First-principles data

* BaSrZrSnO6 in F-43m, +1.5% uniaxial strain along [001]: revPBE computed band gap 4.19 eV